First-principles data

1. bare Mo(110) surface, reaction Et2S2 → C2H5S* + C2H5S* (Et2S2 = diethyl disulfide), simulation cell cross-section 1.12 nm²: r²SCAN+rVV10 (remark: not checked against measurements) energy of the adsorbed products relative to the separated reactants -5.75 eV
2. CH2NCCH* → CHCNCH* + H* on Ru(10-11): RPBE//rev-vdW-DF2 (remark: not checked against measurements) reaction energy E_rxn, non-interacting separate adsorbates 0.17 eV
3. bare W(110) surface, reaction HfCp2Me2 → Hf(C5H5)2Me* + Me* (HfCp2Me2 = bis(cyclopentadienyl)dimethylhafnium) at a full inhibitor layer of 3-hexyne (bound by hexyne → C6H9* + ½ H2; 3.4 per nm²), simulation cell cross-section 1.48 nm²: rev-vdW-DF2//r²SCAN+rVV10 (remark: not checked against measurements; a product has no bond to the surface, and might desorb) energy of the adsorbed products relative to the separated reactants 1.14 eV
4. surface step CCH2CHC* + O* → CCHCHC* + OH* on the (111) face of iridium: rev-vdW-DF2 (remark: not checked against measurements) reaction energy E_rxn, non-interacting separate adsorbates 0.12 eV
5. PF3* → PF2* + F* on Rh(111): r²SCAN+rVV10//rev-vdW-DF2 (remark: not checked against measurements; the slab's lower magnetic state isn't used) reaction energy E_rxn, non-interacting separate adsorbates 0.32 eV
6. reaction NiCp(NO)* + H* → Ni(NO)* + CpH* on Ni/Si-terminated NiSi(111): optB88-vdW//rev-vdW-DF2 (remark: this method puts whole depositions too far uphill) reaction energy E_rxn, non-interacting separate adsorbates -0.01 eV
7. reaction HF* → F* + H* on Mo/Si-terminated tetragonal MoSi2(110): RPBE//rev-vdW-DF2 (remark: not checked against measurements) reaction energy E_rxn, non-interacting separate adsorbates -0.81 eV
8. the reaction dmap* → CH3N(CH3)CH2C(CH3)O* + H* on Al-terminated θ-CuAl2(001), dmap: 1-dimethylamino-2-propoxide: RPBE//rev-vdW-DF2 (remark: not checked against measurements) reaction energy E_rxn, non-interacting separate adsorbates 0.44 eV
9. the reaction CH3CHC* → CH3CC* + H* on Al/Co-terminated CoAl(110): RPBE//rev-vdW-DF2 (remark: not checked against measurements) reaction energy E_rxn, non-interacting separate adsorbates -0.10 eV
10. non-crystalline SiO2 with 4.1 surface OH groups per square nanometer, reaction [C4H9O3P]H* + Hf(NMe2)4 → [C4H9O3P]Hf(NMe2)3* + HNMe2 (Hf(NMe2)4 = tetrakis(dimethylamido)hafnium) at a full inhibitor layer of butylphosphonic acid (bound by BuPO3H2 + OH* → PC4H10O3* + H2O; 3.4 per nm²), simulation cell cross-section 1.45 nm²: HSE06-D3(BJ)//r²SCAN+rVV10 (remark: not checked against measurements; a chelated product may be lower; one patch of a glass that a learned potential made; the slab has a lower form) energy of the adsorbed products relative to the separated reactants -2.35 eV, energy of the separated products relative to the separated reactants -1.85 eV
11. bare silicon (001) wafer surface, 2×1 reconstructed, reaction 2 Bi (top layer) → Bi2(g) + a dimer vacancy (desorption of a group V dimer) at the two atoms of one dimer (bare Bi and bare Bi), periodic surface cell, 2.36 nm²: RPBE//r²SCAN+rVV10 (remark: not checked against measurements; its electronic state is in doubt) overall reaction energy, products separated 4.24 eV
12. the reaction Si3H8* → SiH3SiHSiH3* + H* on Si-terminated C54-TiSi2(111) precovered with 10.3 Cl per nm², 1.36 nm² cell: RPBE//rev-vdW-DF2 (remark: not checked against measurements; the surface itself rearranges; the layer rearranges into a lower form than its reference; an adsorbed state may be short-lived; it may split as it lands; the layer rearranges into a higher form than its reference, and a lower one may exist; the layer has a lower arrangement that the search missed; may include a further rebuilding of the surface) reaction energy E_rxn, non-interacting separate adsorbates 0.87 eV
13. C2_ads → 2 C_ads on IrAl(110) (Al/Ir-term.): optB88-vdW//rev-vdW-DF2 (remark: not checked against measurements) reaction energy E_rxn, non-interacting separate adsorbates 1.36 eV
14. reaction Ni(CH2CHCH2)(Cp)* → Ni(CH2CCH2)(Cp)* + H* on Si-terminated NiSi2(111): rev-vdW-DF2 (remark: this method puts whole depositions too far uphill) reaction energy E_rxn, non-interacting separate adsorbates -0.45 eV
15. amorphous TiO2 with 4.1 OH per nm², reaction Ru(tmm)(CO)3 → Ru(tmm)(CO)2* + CO (Ru(tmm)(CO)3 = tricarbonyl(trimethylenemethane)ruthenium) at a full inhibitor layer of pyridine (bound by pyridine + H* → C5H6N*; 1.4 per nm²), 1.46 nm² cell: rev-vdW-DF2//r²SCAN+rVV10 (remark: not checked against measurements; one patch of a glass that a learned potential made; the reference layer relaxed to a lower form) energy of the adsorbed products relative to the separated reactants 0.57 eV
16. otherwise H-terminated Si(001)-(2×1), reaction Cl* + H* → HCl(g) (recombinative desorption) at the two atoms of one dimer (Si-Cl and Si-H), periodic surface cell, 2.36 nm²: r²SCAN+rVV10 (remark: not checked against measurements) overall reaction energy, products separated 3.07 eV
17. bare silicon (001) wafer surface, 2×1 reconstructed, reaction H2O(g) → OH* + H* (dissociative adsorption; OH goes to the Si atom and H to the Ge atom) at neighbouring atoms of two dimers in one row (bare Si and bare Ge), periodic surface cell, 2.36 nm²: rev-vdW-DF2//r²SCAN+rVV10 (remark: not checked against measurements; the path was followed in a higher electronic state) overall reaction energy, from the separated reactants to the product -1.63 eV
18. F-covered monoclinic ZrO2(-111), 18.0 F atoms/nm², ligand transfer F* + BCl3 → Cl* + BFCl2, which hands Cl to a top Zr atom (originally bonded to 5 F and 3 O; already with 2 Cl in place of as many F), 1.33 nm^2 surface supercell: rev-vdW-DF2//r²SCAN+rVV10 (remark: not checked against measurements; a surface atom is also pulled from its site; the starting surface has a lower form; the surface is metastable, as it has a lower form) net reaction energy including product desorption, relative to the separated reactants -0.14 eV, energy of the adsorbed products relative to the separated reactants, before desorption -0.33 eV, energy change on desorption of the gaseous product 0.20 eV
19. clean (110) surface of NiAl, etch step Cl2(g) → 2 Cl (each on 1 Al and 2 Ni) (Cl2 breaking its Cl-Cl bond), 0.92 nm^2 surface supercell: RPBE//r²SCAN+rVV10 (remark: not checked against measurements) reaction energy ΔEr from the isolated reactants to the product -2.84 eV
20. the reaction AlH2(N(CH3)2)* → AlH(N(CH3)2)* + H* on Al/Rh-terminated RhAl(110): RPBE//rev-vdW-DF2 (remark: this method puts whole depositions too far uphill) reaction energy E_rxn, non-interacting separate adsorbates -0.12 eV
21. AlH2Br* → AlHBr* + H* on the Al-terminated Al3Ta(110) surface: optB88-vdW//rev-vdW-DF2 (remark: this method puts whole depositions too far uphill) reaction energy E_rxn, non-interacting separate adsorbates 0.72 eV
22. a-SiOCN (11 at.% H, Si40O40N18C10H14 supercell), reaction Si-C + NH3 → Si-NH2 + H-C of one molecule with one Si-C bond, one typical site, d(Si–C) = 1.86 Å, ∠Si–C–X = 109°, 110° and 112° to this bond, attacked Si coordination 2 O + 1 N + 1 C, leaving C coordination 2 H + 2 Si: rev-vdW-DF2 on r²SCAN+rVV10 geometries (remark: the same calculation in r2SCAN+rVV10 missed its lab check on reaction energies; the glass is a bond-switching model) E(product) − E(empty glass) − E(free molecule) 0.45 eV
23. bare TiN(100), reaction MoO2Cl2 → MoO2Cl2* (between the inhibitors) at a full inhibitor layer of pivalic acid (bound by tBuCOOH → C5H9O2* + ½ H2; 3.9 per nm²), less one molecule per cell,, 1.78 nm² cell: rev-vdW-DF2//r²SCAN+rVV10 (remark: not checked against measurements) energy of the adsorbed products relative to the separated reactants -2.37 eV
24. the reaction CH3CH2NHCH3* → CH3NHCH2CH2* + H* on Ni(111): r²SCAN+rVV10//rev-vdW-DF2 (remark: not checked against measurements) reaction energy E_rxn, non-interacting separate adsorbates 0.03 eV
25. the reaction TiF3* → TiF2* + F* on Al-terminated Al3Ti(110): optB88-vdW//rev-vdW-DF2 (remark: this method puts whole depositions too far uphill) reaction energy E_rxn, non-interacting separate adsorbates 0.45 eV
26. amorphous Si3N4 slab bearing 4.3 NH2 and 4.3 NH per square nanometer of surface, etch step (*N)SiF3 + HF(g) + NH3(g) → *NH + NH3(g) + SiF4(g) (HF breaking the last Si-N back bond, with NH3 as the proton's relay; once the site has reacted with 2 HF; the site also has a dative bond to *NH2), Si site, nearest neighbors before the step: F 1.61 Å, F 1.61 Å, F 1.63 Å, N 1.73 Å, N 2.15 Å, bond broken: 1.73 Å, cell area: 1.16 nm²: RPBE//r²SCAN+rVV10 (remark: not checked against measurements; its edge-sharing tetrahedra may be unusually reactive; one patch of a glass that a learned potential made; one site of one small amorphous model; the surface is metastable, as it has a lower form) energy of the separated products relative to the separated reactants -1.10 eV
27. w-CoO(0001) with a bridging OH density of 5.7 × 10¹⁴ cm⁻² (Co native oxide model), reaction OH* + Hacac → acac* + H2O (Hacac = acetylacetone (enol)), simulation cell cross-section 1.40 nm²: optB88-vdW//r²SCAN+rVV10 (remark: not checked against measurements; this method nearly closes the oxide's gap) energy of the adsorbed products relative to the separated reactants -1.43 eV, energy of the separated products relative to the separated reactants -0.76 eV, gaseous product desorption energy 0.67 eV
28. splitting of surface-bound Ta(NH3)Br4 into surface-bound TaBr4 and NH3 on the nitrogen-terminated (10-11) face of the epsilon phase of TaN: rev-vdW-DF2 (remark: this method puts whole depositions too far uphill) reaction energy E_rxn, non-interacting separate adsorbates -0.99 eV
29. otherwise clean Ge(001)-2×1, with one Sb atom as the first atom's partner in its dimer, reaction Cl* + H* → HCl(g) (recombinative desorption) at neighbouring atoms of two dimers in one row (Ge-Cl and Ge-H), 2.56 nm² cell: r²SCAN+rVV10 (remark: not checked against measurements) overall reaction energy, products separated 2.05 eV